Calculations on InTiO3 (space group Pm-3m) with r2SCAN (remark: without LO-TO splitting) yield a highest zone-center phonon of 534 cm⁻¹.

With r2SCAN, we obtain for tetragonal ZrTiN2 (space group P4/mmm, no. 123) (pressure: 3 GPa) (remark: without LO-TO splitting) a highest zone-center phonon of 576 cm⁻¹.

Calculations on Li4TaCo3O8 (space group R-3m) with MACE-MPA-0 (machine-learned potential) (remark: without LO-TO splitting) yield a highest zone-center phonon of 683 cm⁻¹.

Calculations on a sheet of SnGeSe2 (+1% biaxial strain in its plane) with PBEsol (remark: without LO-TO splitting) yield a highest zone-center phonon of 226 cm⁻¹.